| compound | space group | case | method | remark | result |
|---|---|---|---|---|---|
| gaseous HfCl3(SMe) | - | name: trichloro(methanethiolato)hafnium | r2SCAN-D4//ωB97X-D3(BJ) | not checked against measurements | ionisation energy (vertical) 9.56 eV; adiabatic ionization energy 9.11 eV; vertical electron affinity 0.55 eV; EA_adiab 1.01 eV; anion vertical electron detachment energy (VEDE) 1.91 eV |
| amorphous InGaZnO4 of low density (5.24 g/cm³) | - | O atom (bonded to 1 In, 1 Ga and 1 Zn; 2.56 Å from the defect) at interstitial H (charge -1; as a hydroxyl; nearest metals Ga at 2.6 Å, In at 2.7 Å, In at 2.7 Å, In at 2.9 Å and Zn at 3.0 Å) | r2SCAN | such values missed their lab check; a learned potential made the glass; metals trap two of the electrons, and in HSE06 such forms are almost never as stable as charge +1; includes a lasting rearrangement of the glass | ¹⁷O quadrupole coupling constant (C_Q) 4.59 MHz; asymmetry ηQ of the quadrupole coupling tensor 0.66 |
| Ni-Al compound NiAl | Pm-3m | (5 -1 1) free surface, unreconstructed, vicinal to Al-ended (100), lowest-energy edge termination in PBEsol at midway chemical potentials, whose least coordinated atom is Al with 7 neighbours, with 1 fewer Al atom per period than the crystal and its terraces would have | PBEsol | not checked against measurements | work function 4.18 eV |
| a-In–Ga–Zn–O with cation ratio In:Ga:Zn = 1:1:2 | - | Ga atom (with a share of the trapped electrons; neighbours O at 1.88, 1.92 and 1.92 Å; nearest metal Ga at 2.56 Å; 1.55 Å from the defect) at an O vacancy (charge 0; the missing O was bonded to 1 In and 2 Ga; nearest metals Ga at 1.5 Å, Ga at 1.6 Å, In at 2.3 Å, Zn at 3.1 Å and Ga at 3.4 Å) | r2SCAN ΔSCF | not checked against measurements; a learned potential made the glass | ΔBE(Ga 2p) relative to the Ga mean in the defect-free film 0.00 eV |
| amorphous Ga2O3 | - | Ga atom (bonded to 4 O; 3.73 Å from the defect) at an O vacancy (charge 0; the missing O was bonded to 3 Ga; nearest metals Ga at 1.3 Å, Ga at 1.7 Å, Ga at 3.0 Å, Ga at 3.2 Å and Ga at 3.3 Å) | r2SCAN | not checked against measurements; a learned potential made the glass; includes a lasting rearrangement of the glass; with the core hole its sign may differ | initial-state Ga 1s binding energy relative to the average for gallium in the defect-free film 0.57 eV; change in the atom's initial-state Ga 1s binding energy on introducing the defect -0.10 eV |
| indium–tin neutral-atom pair in isolation | - | lowest-energy spin-unrestricted solution found | scalar-relativistic r2SCAN | - | total spin squared ⟨S²⟩ at an interatomic distance of 2.4 Å 3.76 |
| Ru on Pt's site in free-standing monolayer 1T-PtSe2 | - | - | rev-vdW-DF2 | not checked against measurements | formation energy when neutral (from hcp Ru and fcc Pt) 1.38 eV |
| pseudomorphic Ta on bare TiN(111), ending in Ti | - | - | PBEsol | the same calculation in r2SCAN+rVV10 missed its lab check on wetting; the slab's magnetism may be an artefact | formation energy per atom of monolayer 1 relative to the unstrained bulk metal (negative = wetting) 0.33 eV; ΔE per atom for adding monolayer 2 from unstrained bulk metal 0.02 eV; ΔE per atom for adding monolayer 3 from unstrained bulk metal 0.12 eV; change in surface energy on adding the first monolayer, relative to the bulk metal 0.67 J m⁻²; adsorption energy per atom of the first monolayer, free-atom reference (positive = exothermic) 8.61 eV |